Simulation summary

Hf2ZrTiO8 in Amm2 was studied in mBJ (remark: doubtful), where its hole conductivity effective mass (directional harmonic mean) equals 1.911 m0. Within revPBE, cubic BaZrO3 in Pm-3m (-2.4% uniaxial strain along [111]) is found to have a hole conductivity effective mass (directional harmonic mean) of 1.281 m0, a strain energy of 6.095 meV per atom and a longitudinal stress in uniaxial tension (+) or compression (−) of -5.421 GPa. In₂Ga₃Al₃N₈ in Pm, monoclinic was studied in r2SCAN meta-GGA, where its hole conductivity effective mass (directional harmonic mean) equals 0.665 m0. Within DFT (PBE), CaGaSiH in P3m1, trigonal (in the CaGaGeH lattice) (remark: doubtful: the gap is so narrow that the bands may be inverted) is found to have a hole conductivity effective mass (directional harmonic mean) of 0.268 m0.